First-principles data

Within r2SCAN+rVV10, the reaction Ti-O + NH3 → Ti-NH2 + H-O of one molecule with one Ti-O bond in TiO2 glass (one 1.82 Å bond taken as typical, in a 146° Ti–O–Ti linkage with 5 O on the attacked Ti and 2 Ti on the leaving-group O, reactant state with the molecule nearby) (remark: a learned potential made the glass; other bonds change too) is found to have a Bader charge of the attacked Ti of 2.30 e, a Bader charge of the leaving O of -1.08 e, a Bader charge of the molecule's N of -1.25 e and a Bader charge of the transferred H of 0.46 e.